DFT results

We ran DFT (PBEsol) on NiCo2Ir [P4/mmm, no. 123] (remark: not the ground state) and found that its DOS near E_F (about ±0.2 eV) is 1.518 states/eV per atom, its average Fermi velocity is 2.622 10⁵ m/s, its spin polarisation in the vicinity of the Fermi level is -30.91 %, its largest local magnetic moment (spin contribution) is 1.387 μB, its isotropically averaged Drude plasma energy is 5.968 eV and its in-plane Drude plasma frequency is 6.381 eV.